## Ta2MgO6 [Pbcn, orthorhombic], Ta antisite on the Mg site
r2SCAN with HSE06 band edges results
remark: further charges may be stable
unpaired-spin count for q = -2: 1

## Sr3ScP3 [P21/c], Sc vacancy
r2SCAN+rVV10 with HSE06 band edges results
unpaired-spin count for q = +3: 0.00
unpaired-spin count for q = +1: 0.00
unpaired-spin count for q = -2: 1
unpaired-spin count for q = -3: 0.00